At the DFT (r2SCAN) level, ZrO₂ with a crystalline Pd₃Hf overlayer, with 2 O/nm² at the interface (remark: a learned potential made the glass) shows a work function of the parted electrode of 4.500 eV and a unrelaxed work of separation of 3.549 J/m².
According to r2SCAN+rVV10, the ZrSiTe/1L SnO contact has a unrelaxed work of separation of 0.397 J/m², a spacing of 2.807 Å, a work function of the contact of 4.858 eV and a change of vacuum level on adding the sheet of -0.598 eV.
At the r2SCAN with HSE06 band edges level, crystalline TiC on amorphous HfO2 with 7 O/nm² between them (remark: a learned potential made the glass; doubtful) shows a hole barrier of 4.208 eV.
According to hybrid DFT (HSE06), Sb in place of As or P at the interface of In0.5Ga0.5P on GaAs(001) (1.56×10¹⁴ per cm²) has a segregation energy (from the interior of GaAs) of 0.00 eV, a segregation energy (from the interior of In0.5Ga0.5P) of -0.13 eV, a partition energy (inside In0.5Ga0.5P less inside GaAs) of 0.13 eV and a shift of the band offsets (In0.5Ga0.5P less GaAs) of 0.00 eV.